Simulation summary

[Boltzmann equation in PET-OMat, on a structure that the potential relaxed and DFT didn't] CaTh(PO4)2 (Pc, #7), temperature: 300: isotropic average of the lattice thermal conductivity κl at 300 K from MLP-based BTE calculations = 1.84 W/mK, maximum directional lattice thermal conductivity κ_lat at T = 300 K (BTE with MLIP force constants) = 2.22 W/mK, Boltzmann-transport lattice thermal conductivity κl along the poorest-conducting direction at 300 K from a machine-learned force field = 1.55 W/mK, ratio of maximum to minimum directional lattice thermal conductivity at 300 K from the Boltzmann transport equation with a machine learning interatomic potential = 1.43, Tr(κL)/3 of the isotope-pure crystal at 300 K from the phonon Boltzmann equation with an ML interatomic potential = 1.84 W/mK, mean relative phonon linewidth at 300 K (BTE, machine-learning potential) = 2.6 %
[Boltzmann equation in PET-MAD, on a structure that the potential relaxed and DFT didn't] Ga2GeS5 (Imm2), temperature: 300: isotropic average of the lattice thermal conductivity κl at 300 K from MLP-based BTE calculations = 11.09 W/mK, maximum directional lattice thermal conductivity κ_lat at T = 300 K (BTE with MLIP force constants) = 22.25 W/mK, Boltzmann-transport lattice thermal conductivity κl along the poorest-conducting direction at 300 K from a machine-learned force field = 4.72 W/mK, ratio of maximum to minimum directional lattice thermal conductivity at 300 K from the Boltzmann transport equation with a machine learning interatomic potential = 4.71, Tr(κL)/3 of the isotope-pure crystal at 300 K from the phonon Boltzmann equation with an ML interatomic potential = 11.49 W/mK, mean relative phonon linewidth at 300 K (BTE, machine-learning potential) = 0.9 %
[Boltzmann equation in PET-MAD, on a structure that the potential relaxed and DFT didn't] RbNa2AuO2 (Pnnm), temperature: 300: isotropic average of the lattice thermal conductivity κl at 300 K from MLP-based BTE calculations = 2.02 W/mK, maximum directional lattice thermal conductivity κ_lat at T = 300 K (BTE with MLIP force constants) = 2.23 W/mK, Boltzmann-transport lattice thermal conductivity κl along the poorest-conducting direction at 300 K from a machine-learned force field = 1.83 W/mK, ratio of maximum to minimum directional lattice thermal conductivity at 300 K from the Boltzmann transport equation with a machine learning interatomic potential = 1.22, Tr(κL)/3 of the isotope-pure crystal at 300 K from the phonon Boltzmann equation with an ML interatomic potential = 2.02 W/mK, mean relative phonon linewidth at 300 K (BTE, machine-learning potential) = 3.6 %
[Boltzmann equation in PET-MAD, on a structure that the potential relaxed and DFT didn't] lithium niobate-type MgTiO3, temperature: 300: isotropic average of the lattice thermal conductivity κl at 300 K from MLP-based BTE calculations = 13.15 W/mK, maximum directional lattice thermal conductivity κ_lat at T = 300 K (BTE with MLIP force constants) = 13.57 W/mK, Boltzmann-transport lattice thermal conductivity κl along the poorest-conducting direction at 300 K from a machine-learned force field = 12.3 W/mK, ratio of maximum to minimum directional lattice thermal conductivity at 300 K from the Boltzmann transport equation with a machine learning interatomic potential = 1.10, Tr(κL)/3 of the isotope-pure crystal at 300 K from the phonon Boltzmann equation with an ML interatomic potential = 13.32 W/mK, mean relative phonon linewidth at 300 K (BTE, machine-learning potential) = 1.3 %; vs expt.: MgTiO3 (R-3): thermal conductivity = 6.7 W/(m K) (ceramic, 298 K, 1.7% porosity)
[Boltzmann equation in PET-MAD, on a structure that the potential relaxed and DFT didn't] Cu2MgTiS4 (P-42m, #111), temperature: 300: isotropic average of the lattice thermal conductivity κl at 300 K from MLP-based BTE calculations = 4.95 W/mK, maximum directional lattice thermal conductivity κ_lat at T = 300 K (BTE with MLIP force constants) = 5.26 W/mK, Boltzmann-transport lattice thermal conductivity κl along the poorest-conducting direction at 300 K from a machine-learned force field = 4.33 W/mK, ratio of maximum to minimum directional lattice thermal conductivity at 300 K from the Boltzmann transport equation with a machine learning interatomic potential = 1.21, Tr(κL)/3 of the isotope-pure crystal at 300 K from the phonon Boltzmann equation with an ML interatomic potential = 4.99 W/mK, mean relative phonon linewidth at 300 K (BTE, machine-learning potential) = 2.7 %
[Boltzmann equation in PET-MAD, on a structure that the potential relaxed and DFT didn't] RbGaOBr2 (Pbcm, #57), temperature: 300: isotropic average of the lattice thermal conductivity κl at 300 K from MLP-based BTE calculations = 0.77 W/mK, maximum directional lattice thermal conductivity κ_lat at T = 300 K (BTE with MLIP force constants) = 1.39 W/mK, Boltzmann-transport lattice thermal conductivity κl along the poorest-conducting direction at 300 K from a machine-learned force field = 0.43 W/mK, ratio of maximum to minimum directional lattice thermal conductivity at 300 K from the Boltzmann transport equation with a machine learning interatomic potential = 3.20, Tr(κL)/3 of the isotope-pure crystal at 300 K from the phonon Boltzmann equation with an ML interatomic potential = 0.78 W/mK, mean relative phonon linewidth at 300 K (BTE, machine-learning potential) = 3.7 %
[Boltzmann equation in PET-MAD, on a structure that the potential relaxed and DFT didn't] PbWO4 (I41/a), temperature: 300: isotropic average of the lattice thermal conductivity κl at 300 K from MLP-based BTE calculations = 1.34 W/mK, maximum directional lattice thermal conductivity κ_lat at T = 300 K (BTE with MLIP force constants) = 1.41 W/mK, Boltzmann-transport lattice thermal conductivity κl along the poorest-conducting direction at 300 K from a machine-learned force field = 1.21 W/mK, ratio of maximum to minimum directional lattice thermal conductivity at 300 K from the Boltzmann transport equation with a machine learning interatomic potential = 1.17, Tr(κL)/3 of the isotope-pure crystal at 300 K from the phonon Boltzmann equation with an ML interatomic potential = 1.35 W/mK, mean relative phonon linewidth at 300 K (BTE, machine-learning potential) = 5.5 %
[Boltzmann equation in PET-OMat, on a structure that the potential relaxed and DFT didn't] half-Heusler ZrNiGe (F-43m), temperature: 300: isotropic average of the lattice thermal conductivity κl at 300 K from MLP-based BTE calculations = 18.91 W/mK, maximum directional lattice thermal conductivity κ_lat at T = 300 K (BTE with MLIP force constants) = 18.91 W/mK, Boltzmann-transport lattice thermal conductivity κl along the poorest-conducting direction at 300 K from a machine-learned force field = 18.91 W/mK, ratio of maximum to minimum directional lattice thermal conductivity at 300 K from the Boltzmann transport equation with a machine learning interatomic potential = 1.00, Tr(κL)/3 of the isotope-pure crystal at 300 K from the phonon Boltzmann equation with an ML interatomic potential = 21.81 W/mK, mean relative phonon linewidth at 300 K (BTE, machine-learning potential) = 0.6 %
[Boltzmann equation in PET-OMat, on a structure that the potential relaxed and DFT didn't] BaSrGe2O6 (C2/c, #15), temperature: 300: isotropic average of the lattice thermal conductivity κl at 300 K from MLP-based BTE calculations = 1.41 W/mK, maximum directional lattice thermal conductivity κ_lat at T = 300 K (BTE with MLIP force constants) = 1.88 W/mK, Boltzmann-transport lattice thermal conductivity κl along the poorest-conducting direction at 300 K from a machine-learned force field = 1.04 W/mK, ratio of maximum to minimum directional lattice thermal conductivity at 300 K from the Boltzmann transport equation with a machine learning interatomic potential = 1.82, Tr(κL)/3 of the isotope-pure crystal at 300 K from the phonon Boltzmann equation with an ML interatomic potential = 1.42 W/mK, mean relative phonon linewidth at 300 K (BTE, machine-learning potential) = 4.1 %
[Boltzmann equation in PET-MAD, on a structure that the potential relaxed and DFT didn't] Na2Ta2TeS3 (P3m1, #156), temperature: 300: isotropic average of the lattice thermal conductivity κl at 300 K from MLP-based BTE calculations = 8.06 W/mK, maximum directional lattice thermal conductivity κ_lat at T = 300 K (BTE with MLIP force constants) = 11.39 W/mK, Boltzmann-transport lattice thermal conductivity κl along the poorest-conducting direction at 300 K from a machine-learned force field = 1.41 W/mK, ratio of maximum to minimum directional lattice thermal conductivity at 300 K from the Boltzmann transport equation with a machine learning interatomic potential = 8.08, Tr(κL)/3 of the isotope-pure crystal at 300 K from the phonon Boltzmann equation with an ML interatomic potential = 8.13 W/mK, mean relative phonon linewidth at 300 K (BTE, machine-learning potential) = 1.3 %
[Boltzmann equation in PET-MAD, on a structure that the potential relaxed and DFT didn't] YBO3 (C2/c, #15), temperature: 300, grain: 20: isotropic average of the lattice thermal conductivity κl at 300 K from MLP-based BTE calculations = 6.12 W/mK, maximum directional lattice thermal conductivity κ_lat at T = 300 K (BTE with MLIP force constants) = 6.61 W/mK, Boltzmann-transport lattice thermal conductivity κl along the poorest-conducting direction at 300 K from a machine-learned force field = 5.77 W/mK, ratio of maximum to minimum directional lattice thermal conductivity at 300 K from the Boltzmann transport equation with a machine learning interatomic potential = 1.15, Tr(κL)/3 of the isotope-pure crystal at 300 K from the phonon Boltzmann equation with an ML interatomic potential = 6.13 W/mK, mean relative phonon linewidth at 300 K (BTE, machine-learning potential) = 1.7 %
[Boltzmann equation in PET-MAD, on a structure that the potential relaxed and DFT didn't] CaPtO3 (Cmcm, #63), temperature: 300: isotropic average of the lattice thermal conductivity κl at 300 K from MLP-based BTE calculations = 27.99 W/mK, Tr(κL)/3 of the isotope-pure crystal at 300 K from the phonon Boltzmann equation with an ML interatomic potential = 28.43 W/mK, mean relative phonon linewidth at 300 K (BTE, machine-learning potential) = 0.7 %, off-diagonal fraction κOD/κL at 300 K (phonon Boltzmann transport, MLFF) = 1 %, four-phonon scattering fraction for heat-carrying phonons at 300 K (BTE, MLIP) = 5 %, phonon mean free path at 50% cumulative lattice thermal conductivity at 300 K (BTE, machine-learning potential) = 48.2 nm
[Boltzmann equation in PET-OMAD, on a structure that the potential relaxed and DFT didn't] CsNbMoN4 (P31c, #159), temperature: 300: isotropic average of the lattice thermal conductivity κl at 300 K from MLP-based BTE calculations = 1.98 W/mK, maximum directional lattice thermal conductivity κ_lat at T = 300 K (BTE with MLIP force constants) = 2.82 W/mK, Boltzmann-transport lattice thermal conductivity κl along the poorest-conducting direction at 300 K from a machine-learned force field = 1.56 W/mK, ratio of maximum to minimum directional lattice thermal conductivity at 300 K from the Boltzmann transport equation with a machine learning interatomic potential = 1.81, Tr(κL)/3 of the isotope-pure crystal at 300 K from the phonon Boltzmann equation with an ML interatomic potential = 1.98 W/mK, mean relative phonon linewidth at 300 K (BTE, machine-learning potential) = 5.1 %
[Boltzmann equation in PET-MAD, on a structure that the potential relaxed and DFT didn't] Y2Ti2O5S2 (I4/mmm, #139), temperature: 300: isotropic average of the lattice thermal conductivity κl at 300 K from MLP-based BTE calculations = 6.71 W/mK, maximum directional lattice thermal conductivity κ_lat at T = 300 K (BTE with MLIP force constants) = 8.34 W/mK, Boltzmann-transport lattice thermal conductivity κl along the poorest-conducting direction at 300 K from a machine-learned force field = 3.44 W/mK, ratio of maximum to minimum directional lattice thermal conductivity at 300 K from the Boltzmann transport equation with a machine learning interatomic potential = 2.42, Tr(κL)/3 of the isotope-pure crystal at 300 K from the phonon Boltzmann equation with an ML interatomic potential = 6.73 W/mK, mean relative phonon linewidth at 300 K (BTE, machine-learning potential) = 2.8 %
[Boltzmann equation in PET-MAD, on a structure that the potential relaxed and DFT didn't] OsPo2 (Pa-3, #205), temperature: 300: isotropic average of the lattice thermal conductivity κl at 300 K from MLP-based BTE calculations = 11.07 W/mK, maximum directional lattice thermal conductivity κ_lat at T = 300 K (BTE with MLIP force constants) = 11.07 W/mK, Boltzmann-transport lattice thermal conductivity κl along the poorest-conducting direction at 300 K from a machine-learned force field = 11.07 W/mK, ratio of maximum to minimum directional lattice thermal conductivity at 300 K from the Boltzmann transport equation with a machine learning interatomic potential = 1.00, Tr(κL)/3 of the isotope-pure crystal at 300 K from the phonon Boltzmann equation with an ML interatomic potential = 11.12 W/mK, mean relative phonon linewidth at 300 K (BTE, machine-learning potential) = 0.4 %
[Boltzmann equation in PET-MAD, on a structure that the potential relaxed and DFT didn't] BiInO4 (Cmmm), temperature: 300: isotropic average of the lattice thermal conductivity κl at 300 K from MLP-based BTE calculations = 18.71 W/mK, maximum directional lattice thermal conductivity κ_lat at T = 300 K (BTE with MLIP force constants) = 26.01 W/mK, Boltzmann-transport lattice thermal conductivity κl along the poorest-conducting direction at 300 K from a machine-learned force field = 11.78 W/mK, ratio of maximum to minimum directional lattice thermal conductivity at 300 K from the Boltzmann transport equation with a machine learning interatomic potential = 2.21, Tr(κL)/3 of the isotope-pure crystal at 300 K from the phonon Boltzmann equation with an ML interatomic potential = 18.74 W/mK, mean relative phonon linewidth at 300 K (BTE, machine-learning potential) = 1.2 %